Computed values

| Crystal | Symmetry | System | Theory | Remark | Result |
|---|---|---|---|---|---|
| Hf₂Ni₂AlSb | I-42d, tetragonal | - | hybrid DFT (HSE06) | doubtful: it includes the strain energy of another functional's geometry | formation energy -0.76 eV per atom |
| (110)-oriented ZrCuGa surface | F-43m, cubic | d_slab = 10.5 Å | DFT (LDA) | doubtful: it includes the strain energy of another functional's geometry | E_surf 2.20 J/m^2 |